Calculated properties

- Ba4Hf3O10 (I4/mmm, no. 139), wavelength: 355, thickness: 2000, diameter: 50, bias: 3, gap: HSE06, bands: hse06: a photodiode's simulation (drift-diffusion, with HSE06's gap and carriers and r2SCAN's spectrum) quantum efficiency at 355 nm 0.00 %, bandwidth-efficiency product 0.00 GHz
- Ba3Y4O9 (R3), wavelength: 355, thickness: 2000, diameter: 50, bias: 3, gap: HSE06, bands: semilocal: a photodiode's simulation (drift-diffusion, with HSE06's gap and AMSET on r2SCAN's bands) quantum efficiency at 355 nm 0.00 %, bandwidth-efficiency product 0.00 GHz
- YSc2N3 (P-3m1, no. 164): a photodiode's simulation (drift-diffusion, with HSE06's gap and AMSET on r2SCAN's bands) quantum efficiency at 355 nm 100 %